Computed values

[RPBE on rescaled PBEsol geometries] Co in Fm-3m, No. 225, [010]-oriented step edge on the (100) face, non-reconstructed (301) vicinal slab, 1 ML step height, 5.2 Å terrace width (remark: such dipoles came out smaller than the few measured ones): step dipole moment per period (positive if it lowers the work function) = 0.123 D